| formula | space group | functional | result |
|---|---|---|---|
| HfPd2 | Cmcm | r2SCAN | resistivity × MFP, worst axis 55.2 ×10⁻¹⁶ Ω m² |
| CuGeON | No. 26 | r2SCAN | average Bader charge of Cu 0.51 e; average Bader charge of Ge 2.32 e; average Bader charge of O -1.30 e; average Bader charge of N -1.52 e |
| Sr8P5F | No. 82 | r2SCAN+rVV10 | hole effective mass in the ab plane 0.78 m₀; mh* (∥ c) 1.3 m₀ |
| Mg-Rh-Zn compound MgRhZn | No. 74 | r2SCAN | plasma frequency 5.39 eV; square root of the mean-square Fermi velocity 6.86 ×10⁵ m/s; figure of merit ρ0λ 12.3 ×10⁻¹⁶ Ω m²; lowest plasma frequency ωp 3.64 eV; ωp,max 6.30 eV; best-axis ρλ 9.32 ×10⁻¹⁶ Ω m² |
| sodium hydride NaH3 | No. 12 | r2SCAN+rVV10 | computed E_gap 3.29 eV |
| LaZn3 | Pmmn | r2SCAN | spectral extent of optical hyperbolicity 0.00 eV; mean interband ε″ (800–2500 nm) 39 |
| PdGeBi | No. 12 | r2SCAN | colour parameter L* 84; a* -2; CIELAB yellow-blue coordinate b* 3; CIELAB chroma C* 3 |
| rubidium lithium osmium bromide RbLiOsBr6 | No. 149 | HSE06 | computed Eg (direct) 1.47 eV |
| Er(SeO3)F | No. 14 | r2SCAN | average Bader volume of Er 12.2 Å³; average Bader volume of Se 13.4 Å³; average Bader volume of O 13.5 Å³; average Bader volume of F 12.3 Å³ |
| MnCuZn2 | P4/mmm | r2SCAN | spectral extent of optical hyperbolicity 0.00 eV; mean interband ε″ (800–2500 nm) 42 |
| gadolinium copper germanide Gd3Cu4Ge4 | No. 71 | r2SCAN | density of states at the Fermi energy 0.21 per eV per atom |
| silver antimonide Ag5Sb | No. 38 | r2SCAN | E_form 0.08 eV atom⁻¹ |
| potassium lead indium chloride KPb2InCl6 | No. 146 | r2SCAN+rVV10 | computed Eg (direct) 3.11 eV; computed energy gap including spin-orbit interaction 2.42 eV |
| Ca-Pd-Zn compound Ca2Pd4Zn5 | No. 69 | r2SCAN | average Bader charge of Ca 1.43 e; average Bader charge of Pd -0.84 e; average Bader charge of Zn 0.10 e |
| Rb2KTlF6 | C2/m | r2SCAN + spin-orbit coupling | valence-band spin-splitting energy 0.00 meV; linear spin-splitting coefficient for holes 0.00 eV Å; CB spin splitting 0.00 meV; CB spin-splitting coefficient α 0.00 eV Å |
| La-Y-Ir compound La2YIr9 | No. 166 | r2SCAN | Ir–Ir nearest-neighbor distance 2.60 Å; NN Y–Ir separation 3.08 Å; NN La–Ir separation 3.11 Å |